Simulation summary

delafossite silver aluminate (R$\bar{3}$m), point defect $\mathrm{As_{Ag}}$, 1 in 7 by r2SCAN → a 2.873 Å, c-axis lattice parameter 18.48 Å, average bond length at the dopant site (2 nearest neighbors) 2.102 Å, atomic volume change ΔΩ/Ω$_{0}$ 0.044 %
1T-vanadium disulfide, point defect $\mathrm{Al_{V}}$, 1 in 9 by OFR2 → electronic DOS in a window of about ±0.4 eV centered on the Fermi energy 0.513 states/eV per atom, spin polarisation near the Fermi level 48.57 %, net spin magnetisation per cell 6.78 μB, largest on-site spin moment 1.008 μB
hexagonal Ca$_{2}$Pd$_{3}$Sb (10$\bar{1}$0) surface (P6$_{3}$/mmc), 14.5 Å film by PBEsol → specific surface energy 1.11 J/m^2
monoclinic CsNiC$_{3}$N$_{3}$S$_{3}$ (P2$_{1}$/c) by PBEsol (remark: doubtful) → computed max. energy gap near E$_{F}$ 1.425 eV
BaAg2GeSe3S (Cm) by SevenNet-l3i5 (machine-learned potential) (remark: doubtful: the cell and its end members may not have kept one structure) → enthalpy of mixing ΔH$_{mix}$ from the I$\bar{4}$2m end members BaAg$_{2}$GeS$_{4}$ and BaAg$_{2}$GeSe$_{4}$ 4.027 meV per atom
Nb4Mo3Ru2 (P-3m1), (0001) surface, 8.2 Å film by r2SCAN → work function Φ 3.98 eV
monoclinic Cd$_{3}$Zn$_{3}$S$_{4}$Te$_{2}$ (Cm), neutral point defect $\mathrm{Zn_{Cd}}$ (site 3 of 3), 36-atom cell by r2SCAN → mean radial shift ⟨Δr⟩ of the defect's first neighbours (negative if inward) -0.163 Å, greatest distance moved by any host atom 0.179 Å
rhombohedral Y$_{3}$VO$_{6}$ (R$\bar{3}$) by r2SCAN → a 9.382 Å, c-axis lattice parameter 10.68 Å